formula	case	functional	remark	result
β-PbF2 (111) facet	ligand transfer F* + AlCl(CH3)2 → Cl* + AlF(CH3)2, which hands Cl to a top Pb atom (originally bonded to 7 F), A = 1.35 nm² per surface cell	r2SCAN+rVV10	not checked against measurements	E(most strongly bound state found) − E(separated reactants) -2.52 eV
RuCp2 adsorbed on Al-terminated RuAl(100) precovered with 6.2 CH3 per nm²	1.61 nm² cell	rev-vdW-DF2	-	net atoms-in-molecules (AIM) charge of the adsorbate -0.01 e; work function shift upon adsorption -0.75 eV; largest harmonic frequency of the adsorbed species 3163 1/cm
a-InZnO (In:Zn = 1:1)	O atom (bonded to 1 In and 2 Zn; 2.74 Å from the defect) at interstitial H (charge +1; as a hydroxyl; nearest metals In at 2.4 Å, Zn at 2.4 Å, In at 2.7 Å, Zn at 2.7 Å and In at 2.7 Å)	LAK on r2SCAN geometries	such values missed their lab check; a learned potential made the glass	¹⁷O quadrupole coupling C_Q (eQV_zz/h) 2.03 MHz
Ge–Si bond scission in GeH3-SiH3, a molecular model of SiGe, via acidic hydrolysis with H3O⁺ in water	direct mechanism with no adduct intermediate, 3 additional explicit waters, etchant concentration 1 mol/L	PBE0-D3(BJ)/SMD//B3LYP-D4	this method missed its lab check	ΔG of the reactant complex vs. separated reactants (25 °C) 30.5 kJ/mol; ΔG(25 °C) for separated reactants → TS (Ge–Si cleavage with Ge–O formation and 2 H transfers) 195.3 kJ/mol; Gibbs energy ΔG of the post-reactive complex relative to the reactants at infinite separation (25 °C) 37.6 kJ/mol